Formula; Space group; System; Method; Distance from Al to its farthest first-shell neighbor [Å]; Relative volume variation [%]
Al₄Te₃SeAt₄; #1; at 0.5 GPa; HSE06+D3; 2.681; -5.943